DFT results

4H-CSi, (Fᵢ–P_{Si}) defect complex, lowest-energy configuration for each charge state / DD-r²SCAN (remark: not checked against measurements) / V_rel (q = 0) 6.1 Å^3 / slope of the defect formation energy versus biaxial strain in the (001) plane (tensile positive) for charge state 0 -149 meV/% / dE_f/dε for uniaxial stress ∥ [100] (ε > 0 in tension, q = 0, min. over orientations) -65 meV/% / strain derivative of the defect formation energy for uniaxial stress along [100] (tensile strain positive), charge state 0, maximum over defect orientations -49 meV/%
monoclinic O₂Zr (space group P2₁/c), Cl_{O} defect, lowest-energy configuration for each charge state / HSE06 (remark: not checked against measurements) / V_rel (q = 0) 6.0 Å^3
alpha-GaN, (B_{Ga}–B_{Ga}) defect complex, lowest-energy configuration for each charge state / r2SCAN (remark: the pair may not be bound; not checked against measurements) / V_rel (q = 0) -25.8 Å^3 / slope of the defect formation energy versus biaxial strain in the (001) plane (tensile positive) for charge state 0 492 meV/% / dE_f/dε for uniaxial stress ∥ [100] (ε > 0 in tension, q = 0, min. over orientations) 165 meV/% / strain derivative of the defect formation energy for uniaxial stress along [100] (tensile strain positive), charge state 0, maximum over defect orientations 167 meV/%
Al (space group Fm-3m), O bound to a monovacancy, nearest neighbors of O: 3 Al / r2SCAN (remark: rough, from a coarse k-mesh) / defect relaxation volume 3.8 Å^3
Al3Sc (space group Pm-3m), He trapped at a vacancy of Sc, He next to 12 Al / r2SCAN (remark: rough, from a coarse k-mesh) / defect relaxation volume -2.9 Å^3
Si2N2O (space group Cmc21), Ni on Si's site, in its lowest form at each charge / r2SCAN (remark: not checked against measurements) / ΔV_rel (q = -2, E_F = E_V) 14.8 Å^3 / relaxation volume at charge -2, Fermi level at the bottom of the conduction band -6.5 Å^3
c-Si, Mo_{Si} defect, lowest-energy configuration for each charge state / r2SCAN / ΔV_rel (q = -1, E_F = E_V) 3.9 Å^3 / relaxation volume at charge -1, Fermi level at the bottom of the conduction band 6.7 Å^3 / min. slope of formation energy vs. (001) biaxial tensile strain across orientational variants of the defect, q = -1, E_F = VBM -44 meV/% / largest (most positive) strain derivative of the formation energy among defect orientations, (001) biaxial tension, charge state -1, Fermi level at the valence band maximum -1 meV/% / strain derivative of the defect formation energy for uniaxial stress along [110] (tensile strain positive), charge state -1, E_F at the VBM, minimum over defect orientations -21 meV/% / max. dE_f/dε over orientations (uniaxial stress ∥ [110], tensile ε > 0, q = -1, E_F = E_VBM) 0 meV/%
hcp Ru (space group P6₃/mmc), Fᵢ defect, most stable configuration on the diffusion path / r2SCAN (remark: the same calculation in PBEsol missed its lab check) / defect relaxation volume 13.5 Å^3
cubic Y2O3 (space group Ia-3), N on O's site next to interstitial H, in its lowest form at each charge / HSE06 (remark: the pair may not be bound; not checked against measurements) / ΔV_rel (q = -2, E_F = E_V) 8.4 Å^3 / relaxation volume at charge -2, Fermi level at the bottom of the conduction band -0.8 Å^3 / min. slope of formation energy vs. (001) biaxial tensile strain across orientational variants of the defect, q = -2, E_F = VBM -83 meV/% / largest (most positive) strain derivative of the formation energy among defect orientations, (001) biaxial tension, charge state -2, Fermi level at the valence band maximum -78 meV/% / strain derivative of the defect formation energy for uniaxial stress along [110] (tensile strain positive), charge state -2, E_F at the VBM, minimum over defect orientations -50 meV/% / max. dE_f/dε over orientations (uniaxial stress ∥ [110], tensile ε > 0, q = -2, E_F = E_VBM) -13 meV/%
monoclinic HfO2 (space group P21/c), interstitial Ru, in its lowest form at each charge / DD-r²SCAN (remark: not checked against measurements) / ΔV_rel (q = +1, E_F = E_V) 9.4 Å^3 / relaxation volume at charge +1, Fermi level at the bottom of the conduction band 10.6 Å^3
Ta (space group Im-3m), Si on Ta's site next to a vacancy of Ta, in the lowest form on its migration path / PBEsol (remark: a rival form or path lies close; this method missed its lab check) / defect relaxation volume -13.3 Å^3
InGaZnO₄ (indium gallium zinc oxide) (space group P2/m), (Va_{Zn}–Ga_{Zn}) defect complex, no cation disorder, lowest-energy defect geometry at each charge / DD-r²SCAN (remark: not checked against measurements) / ΔV_rel (q = -1, E_F = E_V) -3.4 Å^3 / relaxation volume at charge -1, Fermi level at the bottom of the conduction band -7.1 Å^3 / dΔE_f/dε for (001) in-plane biaxial strain (positive in tension), q = -1, ε_F = 0 at the VBM -34 meV/% / slope of defect formation energy vs. tensile strain, uniaxial stress along [100], charge -1, Fermi level at the valence band edge -3 meV/%
C16 Al₂Cu, Ta_{Al} defect / RPBE (remark: not checked against measurements) / defect relaxation volume -0.2 Å^3 / slope of the defect formation energy versus biaxial strain in the (001) plane (tensile positive) 0 meV/% / strain coefficient of the formation energy for uniaxial stress along [100], tension positive 0 meV/%
B3 AlAs, O_{As} defect, lowest-energy configuration for each charge state / HSE06 (remark: not checked against measurements) / ΔV_rel (q = +1, E_F = E_V) -19.8 Å^3 / relaxation volume at charge +1, Fermi level at the bottom of the conduction band -23.2 Å^3 / dΔE_f/dε for (001) in-plane biaxial strain (positive in tension), q = +1, ε_F = 0 at the VBM 98 meV/% / strain derivative of the defect formation energy for uniaxial stress along [110] (tensile strain positive), charge state +1, E_F at the VBM, minimum over defect orientations 4 meV/% / max. dE_f/dε over orientations (uniaxial stress ∥ [110], tensile ε > 0, q = +1, E_F = E_VBM) 92 meV/%
β-Si3N4 (space group P63/m), Al on Si's site next to interstitial H, in its lowest form at each charge / HSE06 (remark: the pair may not be bound; not checked against measurements) / ΔV_rel (q = -2, E_F = E_V) 9.0 Å^3 / relaxation volume at charge -2, Fermi level at the bottom of the conduction band 4.6 Å^3 / dΔE_f/dε for (001) in-plane biaxial strain (positive in tension), q = -2, ε_F = 0 at the VBM -254 meV/% / strain derivative of the defect formation energy for uniaxial stress along [100] (tensile strain positive), charge state -2, E_F at the VBM, minimum over defect orientations -127 meV/% / max. dE_f/dε over orientations (uniaxial stress ∥ [100], tensile ε > 0, q = -2, E_F = E_VBM) -31 meV/%
wurtzite OZn (space group P6₃mc), F_{O} defect, lowest-energy configuration for each charge state / HSE06 (remark: not checked against measurements) / ΔV_rel (q = +1, E_F = E_V) 6.0 Å^3 / relaxation volume at charge +1, Fermi level at the bottom of the conduction band 8.6 Å^3 / dΔE_f/dε for (001) in-plane biaxial strain (positive in tension), q = +1, ε_F = 0 at the VBM -75 meV/% / slope of defect formation energy vs. tensile strain, uniaxial stress along [100], charge +1, Fermi level at the valence band edge -21 meV/%
Cu (space group Fm-3m), Cl_{Cu} defect / r2SCAN / Ω_rel (supercell size: 216 sites) 8.7 Å^3 / minimum interatomic distance between the defect atom and Cu 2.62 Å / Bader charge of the Cl defect atom -0.61 e
TiSi₂ (titanium silicide) (space group Fddd), Ga_{Si} defect, a < b < c axis setting / r2SCAN / Ω_rel (supercell size: 192 sites) 3.7 Å^3 / minimum interatomic distance between the defect atom and Si 2.56 Å / Bader charge of the Ga defect atom -0.29 e
CoSi (cobalt silicide) (space group P2₁3), Ar_{Si} defect / r2SCAN (remark: it's magnetic in only some functionals) / Ω_rel (supercell size: 216 sites) 12.9 Å^3 / minimum interatomic distance between the defect atom and Co 2.30 Å / Δr(Ar), displacement of the defect atom from the site centre 0.22 Å / Bader charge of the Ar defect atom -0.21 e
rhombohedral AlLaO₃, (Hᵢ–Hᵢ) defect complex, lowest-energy configuration for each charge state / DD-r²SCAN (remark: rough, as the host's stress is far from linear; not checked against measurements) / ΔV_rel (q = +2, E_F = E_V) 7.8 Å^3 / relaxation volume at charge +2, Fermi level at the bottom of the conduction band 5.2 Å^3 / dΔE_f/dε for (001) in-plane biaxial strain (positive in tension), q = +2, ε_F = 0 at the VBM -152 meV/% / strain derivative of the defect formation energy for uniaxial stress along [100] (tensile strain positive), charge state +2, E_F at the VBM, minimum over defect orientations -106 meV/% / max. dE_f/dε over orientations (uniaxial stress ∥ [100], tensile ε > 0, q = +2, E_F = E_VBM) 86 meV/%
intermetallic Pd₂Al₃ (space group P-3m1), Pd_{Al} defect, Al (1a) site / r2SCAN / Ω_rel (supercell size: 180 sites) 2.8 Å^3 / minimum interatomic distance between the defect atom and Pd 2.65 Å / Δr(Pd), displacement of the defect atom from the site centre 0.31 Å / Bader charge of the Pd defect atom -0.59 e
argutite (GeO₂), Y_{Ge} defect, lowest-energy configuration for each charge state / HSEsol (remark: not checked against measurements) / ΔV_rel (q = -1, E_F = E_V) 16.0 Å^3 / relaxation volume at charge -1, Fermi level at the bottom of the conduction band 7.7 Å^3 / dΔE_f/dε for (001) in-plane biaxial strain (positive in tension), q = -1, ε_F = 0 at the VBM -280 meV/% / slope of defect formation energy vs. tensile strain, uniaxial stress along [100], charge -1, Fermi level at the valence band edge -73 meV/%
TiAlN₂ (titanium aluminum nitride) (space group I4₁/amd), Oᵢ diffusion, at rest O takes a site of N and pushes that atom out, at the highest saddle for diffusion within the (001) plane, O next to 1 Al and 2 Ti and 2 N, host N displaced off the lattice sites / r2SCAN (remark: rough, from a coarse k-mesh) / defect relaxation volume 14.7 Å^3
Ru2Al3 (space group I4/mmm), N migration by the interstitial mechanism, at the highest saddle for diffusion in three dimensions, N next to 2 Ru and 2 Al / r2SCAN (remark: rough, from a coarse k-mesh) / defect relaxation volume 12.2 Å^3